First-principles data

Task: estimate the r2SCAN result for Cl solute at the fcc Ir Σ3 (111)[1-10] STGB (coherent twin) (substituting for Ir, 5.21 solute atoms per nm²) (remark: the solute changed the boundary's structure).
Answer: minimum Cl-Ir distance 2.26 Å, Bader-analysis charge state of the chlorine solute (negative = electrons gained) -0.32 e and expansion normal to the boundary relative to the clean boundary 0.42 Å